Simulation summary

Formula, Space group, System, Theory, Remark, Result
ThPtGa, P-62m, Ta as a dilute alloying solute, r2SCAN meta-GGA, it replaces Th, heat of solution at saturation 1.38 eV; change of volume -14.0 Å³ per solute atom
Sc3Mg2In, P-3m1, Al as a dilute alloying solute, r2SCAN meta-GGA, it replaces In, heat of solution at saturation 0.05 eV; change of volume -6.4 Å³ per solute atom
WCo3, P-6m2, Si as a dilute alloying solute, r2SCAN meta-GGA, "it replaces W; Another defect let the crystal relax to a form that is 4 meV per atom lower, so the crystal may be unstable, though in a metal so small a gain may come from the sampling of k-points", heat of solution at saturation -1.46 eV; change of volume -4.9 Å³ per solute atom
NbN, Fm-3m, dilute P solute, r2SCAN meta-GGA, it replaces N, heat of solution at saturation 2.57 eV; change of volume 12.0 Å³ per solute atom
Cu7Ag, Fm-3m, Mn as a dilute alloying solute, r2SCAN meta-GGA, it replaces Ag, heat of solution at saturation -0.33 eV; change of volume -2.8 Å³ per solute atom; solute moment 3.9 μB
CeZn3, Pnma, Cu as a dilute alloying solute, r2SCAN meta-GGA, it replaces Zn, heat of solution at saturation 0.14 eV; change of volume -2.8 Å³ per solute atom
Re3As7, Im-3m, Mn as a dilute alloying solute, r2SCAN meta-GGA, it replaces As, heat of solution at saturation -0.67 eV; change of volume -3.9 Å³ per solute atom; solute moment 3.9 μB
hexagonal Ni3N, -, Au as a dilute alloying solute, r2SCAN meta-GGA, it replaces Ni, heat of solution at saturation 1.97 eV; change of volume 8.6 Å³ per solute atom